We ran r2SCAN+rVV10 on the band of the antisymmetric Mo-O stretch of O bonded to Hf and Mo (2 modes per cell) at the reacting site before the step O-H* + O-MoO2Cl* → (O)2MoO2* + HCl (earlier: MoO2Cl2 binds at O-H and loses Cl as HCl) on hydroxylated (-111) surface of monoclinic HfO2 with 2.3 terminal OH/nm² and 2.3 bridging OH/nm² (computational cell 1.3 nm² in area) (remark: not checked against measurements; other bonds also changed, which the equation doesn't show) and found that its IIR per cell (E ⊥ surface) is 43 km/mol.
When a Zn atom (with a share of the trapped electrons; neighbours O at 2.08 and 2.21 Å; H at 1.69 Å; nearest metal Ga at 2.52 Å; 1.36 Å from the defect) at an O vacancy holding one H (charge -1; as H on metal; the missing O was bonded to 1 Ga and 2 Zn; nearest metals Zn at 1.4 Å, Ga at 1.6 Å, Zn at 2.3 Å, Zn at 3.2 Å and Zn at 3.3 Å) in amorphous Ga-Zn oxide (Ga:Zn = 1:2) is calculated with r2SCAN (remark: such values missed their lab check; a learned potential made the glass; metals trap two of the electrons, and in HSE06 such forms are almost never as stable as charge +1), the electric quadrupole interaction constant C_Q(⁶⁷Zn) is 24.6 MHz and the asymmetry ηQ of the quadrupole coupling tensor is 0.69.
When a vanadium substitutional on Ga in zinc blende gallium arsenide (charge -1, spin 3/2, about C3v symmetry, nucleus: As with 4 Ga at 2.44 to 2.45 Å, 6.31 Å from the atom with the most spin, mean of 3 alike) is calculated with PBEsol on HSE06 geometries (remark: the isotropic part lacks core polarization; in a test radical the isotropic part was over 25% off the all-electron value), the isotropic hyperfine coupling to arsenic-75 is 33.9 MHz and the axial hyperfine interaction parameter b for ⁷⁵As (where A∥ = a + 2b) is 0.80 MHz.
When a complex of an Al substitutional on Si and an Al substitutional on Si in 4H-silicon carbide (P6_3mc) (hexagonal–hexagonal Si site pair, spin magnetic moment per defect of 1 μB at charge -1 and 0 μB at charge -2) is calculated with DD-r2SCAN (remark: the pair isn't bound at some charges; such values missed their lab check), the PL band width W(0 K) for electron capture by the -1 state is 0.42 eV and the emission FWHM at 0 K for hole capture in charge state -2 is 0.32 eV.
We ran r2SCAN on a Ga atom (bonded to 4 O; 3.90 Å from the defect) at interstitial H (charge -1; as a hydroxyl; nearest metals Ga at 2.4 Å, In at 2.6 Å, Ga at 2.8 Å, In at 3.0 Å and In at 3.1 Å) in amorphous indium gallium oxide with an atomic In:Ga ratio of 2:1 (remark: such values missed their lab check; a learned potential made the glass; metals trap two of the electrons, and in HSE06 such forms are almost never as stable as charge +1) and found that its gallium-71 quadrupolar coupling C_Q is -14.9 MHz and its asymmetry ηQ of the quadrupole coupling tensor is 0.43.
We ran harmonic transition-state theory on optB88-vdW//rev-vdW-DF2 on SiH4(a) → SiH3(a) + H(a) on Si-terminated NbSi2(10-12) predosed to a coverage of 6.5 Br atoms/nm² (slab area 1.53 × 10⁻¹⁴ cm² per cell) (remark: the same calculation in rev-vdW-DF2 missed its lab check on clean surfaces' barriers; the surface itself rearranges) and found that its log10 of the forward rate constant in s⁻¹ at 200 °C is 2.4, its log10 of the forward rate constant in s⁻¹ at 300 °C is 3.8, its log10 of the forward rate constant in s⁻¹ at 400 °C is 4.7, its 300 °C reverse rate constant per site at unit coverages, log10(k/s⁻¹) is 6.4 and its log10 γ (reaction probability per gas-phase collision with the surface, no blocking by the layer, 300 °C) is -7.8.
When an Au substitutional on Bi in rhombohedral bismuth(III) selenide (R-3m) is calculated with r2SCAN+rVV10, the nearest-neighbour distance dNN of Au (neighbour: Se), charge +2 is 2.52 Å, the magnitude of the Au displacement from its lattice site for defect charge +2 is 0.35 Å, the nearest-neighbour distance dNN of Au (neighbour: Se), charge 0 is 2.54 Å, the magnitude of the Au displacement from its lattice site for defect charge 0 is 0.26 Å, the nearest-neighbour distance dNN of Au (neighbour: Se), charge -2 is 2.51 Å and the magnitude of the Au displacement from its lattice site for defect charge -2 is 1.24 Å.
We ran ωB97M-V//r2SCAN+rVV10 on the ligand transfer F* + AlF(CH3)2 → CH3* + AlF2(CH3), which hands CH3 to a top Si atom (originally bonded to 3 O and 1 F) on α-cristobalite SiO2(101) with 4.9 × 10¹⁴ F atoms per cm² (periodic surface cell, 1.63 nm² in area) (remark: not checked against measurements) and found that its reactant adsorption energy before reaction (negative means binding) is -0.59 eV, its overall reaction energy, separated reactants to separated products is -0.63 eV, its energy of the adsorbed products relative to the separated reactants, before desorption is -1.22 eV and its product desorption energy is 0.59 eV.
When the Hf(0001)/w-Al0.75Y0.25N(0001)/Hf(0001) junction in short circuit (8 cation planes thick, ordered alloy with zigzag chains of the rarer cation, hcp Hf strained to fit the film, single domain, at the interface that the polarization points toward) is calculated with r2SCAN+rVV10 (remark: not checked against measurements; the electrode is strained by up to 5.0%; an interface reacted), the density of atomic contacts across the interface between film-side N and electrode-side Hf is 10.7 per nm², the length of the shortest contact between nitrogen in the film and hafnium in the electrode is 2.02 Å, the average N(film)–Hf(electrode) bond length is 2.16 Å, the density of atomic contacts across the interface between film-side Al and electrode-side Hf is 24.2 per nm², the length of the shortest contact between aluminum in the film and hafnium in the electrode is 3.00 Å and the average Al(film)–Hf(electrode) bond length is 3.07 Å.
When HF-mediated B–F bond scission of [BF3-F]⁻ by water in aqueous medium (1 M etchant, +3 explicit H2O, direct reaction, no adduct formed) is calculated with DLPNO-CCSD(T)/CBS//B3LYP-D4 plus ωB97M-V/SMD solvation (remark: this method missed its lab check), the Δ‡G at 25 °C (greatest increase from the reactants or any preceding local minimum) is 144.6 kJ mol⁻¹ and the log₁₀(k_TST/s⁻¹) per bond (25 °C, [etchant] = 1 M) is -12.5.
We ran r2SCAN on diffusion of the pair of substitutional W and a vacancy on Ta sites along the (11-21) twin boundary in WC-type TaN (remark: not checked against measurements; not relaxed in its magnetic state) and found that its E_segr vs the same defect in bulk TaN (<0 = bound) is -1.10 eV.
When the abstraction RhH(CO)4(g) + NH2(g) → Rh(CO)4(g) + NH3(g) is calculated with ωB97M-V//ωB97X-D3(BJ), the Eckart tunneling correction factor for the highest transition state at 100 °C is 1, the Eckart tunneling correction factor for the highest transition state at 200 °C is 1, the Eckart tunneling correction factor for the highest transition state at 300 °C is 1 and the Eckart tunneling correction factor for the highest transition state at 400 °C is 1.
When the gas-phase ion-pair formation e⁻ + SiCl3(hmds) → SiCl2(hmds)⁺ (rearranged) + Cl⁻ + e⁻ (hmds: bis(trimethylsilyl)amido) is calculated with ωB97M-V//ωB97X-D3(BJ) (remark: not checked against measurements), the thermodynamic energy threshold E_thr at 0 K is 6.58 eV.
When an O atom (bonded to 1 In, 1 Ga and 1 Zn; 1.80 Å from the defect) at interstitial H (charge -1; as a hydroxyl; nearest metals Zn at 2.4 Å, In at 2.5 Å, Zn at 2.6 Å, Zn at 3.0 Å and In at 3.0 Å) in amorphous 2:1:2 indium-gallium-zinc oxide is calculated with HSE06 on r2SCAN geometries (remark: such values missed their lab check; a learned potential made the glass; it may ionize in a larger cell; metals trap two of the electrons, and in HSE06 such forms are almost never as stable as charge +1; includes a lasting rearrangement of the glass), the NQCC C_Q for ¹⁷O is 3.98 MHz.
When a complex of a B substitutional on Al and a Zr substitutional on Al in wurtzite aluminum nitride (P6_3mc) (charge -1, spin 1, about Cs symmetry, nucleus: Al with 4 N at 1.83 to 1.92 Å, 3.45 Å from the atom with the most spin, mean of 2 alike) is calculated with PBEsol on HSE06 geometries (remark: sensitive to the k-mesh; the isotropic part lacks core polarization), the ²⁷Al Fermi contact coupling A_iso is 12.2 MHz and the ²⁷Al anisotropic hyperfine constant b (A∥ = a + 2b) is 0.57 MHz.
We ran HSE06 on a Cd substitutional on Zr in monoclinic zirconium dioxide (P2_1/c) (μ_tot(q = -1) = 1 μB, μ_tot(q = -2) = 0 μB) (remark: one charge is never the lowest (negative U)) and found that its mass-weighted atomic displacement between the relaxed -1 and -2 charge states is 2.58 amu^½ Å and its largest atomic displacement between the -1 and -2 charge states is 0.21 Å.
We ran HSE06-D3(BJ) on r2SCAN+rVV10 geometries on one Se atom on suspended monolayer hexagonal BN with a 21.8° tilt boundary composed of pentagon and heptagon rings that has B–B bonds (transition state for passage through the defect, whose two faces differ after relaxation, one taken as the upper) (remark: bonds of the sheet break open; the gap may be that of the cell's other boundary) and found that its calculated HOMO–LUMO gap at the Γ point in a periodic sheet of 96 atoms is 3.62 eV.
When an ordered monolayer of the phosphonic acid C6H7O3P (R-PO(OH)2 → RPO3H* + ½ H2, R = phenyl) on adsorbate-free Rh(111) surface is calculated with BEEF-vdW on rev-vdW-DF2 geometries (remark: this kind of calculation missed its lab check), the most favourable monolayer density in terms of energy per molecule (of 3.22, 4.02 and 4.6) is 4.02 molecules/nm².
When a Cd substitutional on Ga in α-gallium nitride (charge 0, spin 1/2, about Cs symmetry, nucleus: Ga with 4 N at 1.91 to 1.95 Å, 4.77 Å from the atom with the most spin, mean of 2 alike) is calculated with r2SCAN on HSE06 geometries (remark: the isotropic part lacks core polarization; in a test radical the isotropic part was over 25% off the all-electron value), the Fermi contact term for ⁶⁹Ga is -16.2 MHz and the ⁶⁹Ga anisotropic hyperfine parameter b (A∥ = a + 2b) is 0.82 MHz.
When random substitution of aluminum by magnesium in cubic scandium trialuminide (Pm-3m) (4% of Al sites, equivalent to 2.9 per 100 total lattice sites, no thermal vibrations, isotropic average) is calculated with r2SCAN + Kubo-Greenwood on PBEsol geometries (remark: the extrapolation to zero broadening is over 20% unsure), the residual electrical resistivity is 4.0 μΩ·cm and the ratio of residual resistivity ρ0 to defect content is 1.4 μΩ cm per % of sites.
We ran rev-vdW-DF2 on C on S's site beside C on S's site across the layer in free-standing monolayer 2H-WS2 (remark: not checked against measurements) and found that its binding energy Eb (neutral pair from neutral constituents, energy released on pairing) is 0.37 eV.
We ran G0W0@ωB97X-D3(BJ)//ωB97X-D3(BJ) on gaseous Ir(dmae) (name: (2-dimethylaminoethoxo)iridium) (remark: not checked against measurements) and found that its ionisation energy of occupied level 1, counted from the highest, degenerate levels grouped is 6.2 eV, its ionisation energy of occupied level 2, counted from the highest, degenerate levels grouped is 6.2 eV, its ionisation energy of occupied level 3, counted from the highest, degenerate levels grouped is 7.0 eV, its ionisation energy of occupied level 4, counted from the highest, degenerate levels grouped is 7.5 eV, its ionisation energy of occupied level 5, counted from the highest, degenerate levels grouped is 9.8 eV and its ionisation energy of occupied level 6, counted from the highest, degenerate levels grouped is 10.3 eV.
We ran HSE06 on r2SCAN geometries on an O atom (bonded to 1 Ga and 2 Zn; to 1 In and 2 Zn without the defect; 2.90 Å from the defect) at an O vacancy holding two H (charge 0; as two H on metals; the missing O was bonded to 1 In, 1 Ga and 1 Zn; nearest metals Ga at 1.7 Å, Zn at 2.0 Å, In at 2.6 Å, Zn at 3.0 Å and In at 3.6 Å) in low-density a-InGaZnO4 model with ρ = 5.24 g·cm⁻³ (remark: such values missed their lab check; a learned potential made the glass; includes a lasting rearrangement of the glass) and found that its NQCC C_Q for ¹⁷O is 4.17 MHz.
We ran B3LYP-D4/C-PCM on the third saddle point on the path for oxidation of the Ge-Si bond of the Ge(SiH3)(OH)F-SiH3 cluster (SiGe model) by H2O2 in water (3 further explicit waters, etchant at 1 mol/L, multistep oxidation; at this point: Ge-O forms, O-O breaks and 3 H transfers) and found that its r(Ge–Si_leaving) is 4.500 Å, its magnitude of the unstable-mode frequency is 410 cm^-1, its forming Ge–O bond distance is 2.476 Å and its angle of the bond being formed to the leaving-group bond is 28 °.